First-principles data

1. Mn2Fe5Zn (I4/mmm): PBEsol (remark: doubtful) density of states N(E) averaged over approximately EF ± 0.2 eV 0.948 states/eV per atom, spin polarization near the Fermi level -5.22 %, GH 105.3 GPa, VRH Young's modulus 266.8 GPa, elastic stiffness constant C11 271.4 GPa, elastic stiffness constant C12 177.2 GPa
2. Pb3SSe2 (P-3m1), +0.75% isotropic strain within the (0001) plane: LDA (remark: without LO-TO splitting) ω_max(Γ) 201 1/cm